Calculated properties

Crystal, Symmetry, System, Theory, Remark, Result
Sc2MoAl5, I4mm, -, DFT (PBEsol), doubtful: the cell is unstable against strain in DFT, elastic constant C11 110.5 GPa; elastic constant C12 131.1 GPa; elastic constant C13 74.88 GPa; elastic constant C33 177.1 GPa; elastic constant C44 38.34 GPa
Mg3In2, "P-3m1, no. 164", -, SCAN, doubtful, density of states within about 0.2 eV of the Fermi level 0.357 states/eV per atom
IrGe, "P4/nmm, no. 129", -, HSE06 hybrid DFT, doubtful: the cell is unstable against strain in DFT, elastic constant C11 187.9 GPa; elastic constant C12 280.1 GPa; elastic constant C13 157.1 GPa; elastic constant C33 311.2 GPa; elastic constant C44 49.65 GPa
GaAl2N2Sb, "P21, no. 4", using the GaAl2N2As cell parameters, AM05, -, computed band gap 0.9 eV